Simulation summary

Ag6SnSb (#123), Pb_{Sn}, substitution level 1/4
functional: r2SCAN+SOC
ΔE_sub: 0.2 eV

AgNCO (#11), Br_{O}, substitution level 1/8
functional: r2SCAN+D3(BJ)
ΔE_sub: 0.6 eV

SnSi2As4 (#111), Bi_{Sn}, substitution level 1/4
functional: LDA
remark: doubtful: it includes the strain energy of another functional's geometry
ΔE_sub: 0.8 eV

Ba2LaTaO6 (#148), Bi_{Ba}, substitution level 1/6
functional: r2SCAN+rVV10
ΔE_sub: 6.1 eV

BaPtGe3 (I4mm), Ga substituting for Ge (5-fold site), 1 in 15
functional: mBEEF
remark: doubtful: it includes the strain energy of another functional's geometry
ΔE_sub: -0.1 eV

AuAl (#63), In_{Al}, substitution level 1/12
functional: vdW-DF-C09
remark: doubtful: it includes the strain energy of another functional's geometry
ΔE_sub: 0.6 eV

La4SbP2Se (#10), C_{P} (site 1 of 2), substitution level 1/8
functional: r2SCAN
ΔE_sub: 4.0 eV

Sc6AlN7 (#148), C_{N} (next to 6 Sc), substitution level 1/14
functional: r2SCAN
ΔE_sub: 4.2 eV

YCu2O4 (#88), Gd_{Y}, substitution level 1/4
functional: r2SCAN
ΔE_sub: 0.4 eV

Ba4AgZn (#123), Mg_{Zn}, substitution level 1/4
functional: r2SCAN+SOC
remark: doubtful: it includes the strain energy of another functional's geometry
ΔE_sub: 0.5 eV

Hf3Cu2Zn3 (#189), Cd_{Cu}, substitution level 1/6
functional: OFR2
remark: doubtful: it includes the strain energy of another functional's geometry
ΔE_sub: 1.1 eV

RbBaBr3 (Pmmn), Ca substituting for Rb, 1 in 6
functional: r2SCAN+rVV10
remark: doubtful: it includes the strain energy of another functional's geometry
ΔE_sub: 1.0 eV